First-principles data

| crystal | space group | case | method | remark | result |
|---|---|---|---|---|---|
| P63/mmc WSe2(0001) on a Pnma MgB4(100) substrate | - | - | r2SCAN+rVV10 | - | dipole-induced potential shift at the interface 0.29 eV |
| Al1 Cl4 Hg1 | P-1 | - | r2SCAN+rVV10 | - | Vzz at the Hg nucleus -39.0 ×10²¹ V/m²; asymmetry parameter η of the Hg EFG tensor 0.26; magnitude of CQ(Hg) 365 MHz; highest zero-field quadrupole resonance frequency of the Hg nuclei 184 MHz |
| skutterudite IrSb3 | - | geometry optimized with r2SCAN | G0W0@r2SCAN, plus r2SCAN's shift by spin-orbit coupling | - | computed minimum direct energy gap 0.52 eV |
| O5 P2 | Fdd2 | absolute temperature 600 K | r2SCAN | - | phonon frequency below which 90% of the heat is carried for a grain size of 100 nm 537 cm-1 |
| Fe1 Ir2 Ru1 | I4/mmm | - | r2SCAN | - | Vzz at the Ir nucleus 4.42 ×10²¹ V/m²; asymmetry parameter η of the Ir EFG tensor 0.14; magnitude of CQ(Ir) 87.2 MHz; highest zero-field quadrupole resonance frequency of the Ir nuclei 43.7 MHz |
| Cs1 Ge1 I6 V1 | C2 | - | r2SCAN with spin–orbit coupling | - | m_orb(V) for M ∥ [−0.07 0 1] -0.087 μB |
| Al4 Au1 Rh3 | P4/mmm | 197Au Mössbauer resonance | r2SCAN | - | quadrupole splitting (QS) at the Au site 0.77 mm/s; Vzz at the Au nucleus 7.29 ×10²¹ V/m²; asymmetry parameter η of the Au EFG tensor 0.00 |
| Br5 I1 Tl2 V1 | Imm2 | - | r2SCAN+U+rVV10 shifted to the HSE06 gap | - | long-wavelength limit of the optical refractive index n∞ 2.47; electronic contribution to the dielectric constant 6.12; RI at 589 nm 2.87; long-wavelength refractive-index anisotropy 0.123; optical anisotropy Δn (589 nm) 0.820; photon energy hν at the 1 per micron onset of direct absorption 1.52 eV |
| O4 Ta1 V1 | I41md | - | GW (G0W0@r2SCAN) | - | computed minimum direct energy gap 1.24 eV; computed band gap including spin-orbit coupling 1.15 eV |
| Cl1 Dy1 H2 O2 | P21/m | absolute temperature 300 K | r2SCAN+rVV10 | - | phonon frequency below which 90% of the heat is carried for a grain size of 100 nm 206 cm-1 |
| amorphous Al0.7Mg0.3O1.35 on GaAs | - | - | r2SCAN | a learned potential made the glass; this method failed its lab check | dielectric film density 2.900 g/cm^3; relative permittivity of the insulating film at optical frequencies 2.679 |
| cubic CaF2 | - | vanadium substituting for calcium | r2SCAN with HSE06 band edges | - | charge-state transition level (2+/3+) referenced to the VBM 1.53 eV; charge-state transition level (2+/3+) under the CBM 7.92 eV; charge-state transition level (1+/2+) referenced to the VBM 2.42 eV; charge-state transition level (1+/2+) under the CBM 7.03 eV; charge-state transition level (0/1+) referenced to the VBM 5.64 eV; charge-state transition level (0/1+) under the CBM 3.80 eV |